According to a mean-field microkinetic model on RPBE//rev-vdW-DF2 (worse than guessing on published processes), three-reactant thermal ALD of copper on the Cu(111) facet, with a [CuCl]3 dose, then a CH$_3$CH$_2$I dose, then a H$_2$ dose (doses: 10 Pa for 2 s then 100 Pa for 10 s then 100 Pa for 10 s, with 5 s purges) (remark: this model missed its lab check; growth may be false or begin too cold, as the functionals may put it too far downhill; self-limited growth) has a net Cu growth per cycle (300 °C) of 2.2 atoms/nm².